Computed values

Within DFT (r2SCAN), Rb3V2F9 (P63/mmc) is found to have a net magnetic moment of 0.29 μB per atom.
MoVS2Te2 (P-6m2, hexagonal) was studied in DFT-LDA, where its density of states within about 0.2 eV of the Fermi level equals 0.682 states/eV per atom, its spin polarisation near the Fermi level equals -6.06 % and its largest spin moment on one atom equals 0.430 μB.
HfTi2VO8 (P2, monoclinic) (under uniaxial strain of +2% in the [010] direction, other dimensions fixed) was studied in DFT-LDA, where its mean distance to the nearest neighbour equals 1.922 Å, its shortest distance from V to its first shell of neighbours equals 1.892 Å and its longest distance from V to its first shell of neighbours equals 1.940 Å.
magnesium silicon arsenide (Pna21, orthorhombic) (fixed MgSiP2 cell) was studied in DFT (PBEsol), where its lowest optical phonon at the zone centre (negative if imaginary) equals 31.01 cm⁻¹, its mean electronic relative permittivity equals 10.08 and its long-wavelength refractive index (mean over directions) equals 3.174.
Cs2PbO3 (Cmcm) was studied in DFT (PBEsol), where its density equals 6.534 g/cm³, its mean distance to the nearest neighbour equals 2.380 Å, its lattice constant a equals 11.26 Å, its lattice constant b equals 7.745 Å, its lattice constant c equals 6.072 Å and its mean distance from the O site to its first shell of neighbours equals 2.164 Å.
Within PBE+U, Ca3CdCrO6 (R-3c) is found to have a lattice constant a of 9.273 Å and a lattice constant c of 11.23 Å.
BeCdSi2P4 (I-4, tetragonal) (P = 16 GPa) was studied in DFT (r2SCAN), where its volume equals 16.5 Å³ per atom.
W2SnS6 (P3m1) was studied in PBE+D3(BJ), where its density of states within about 0.2 eV of the Fermi level equals 0.069 states/eV per atom.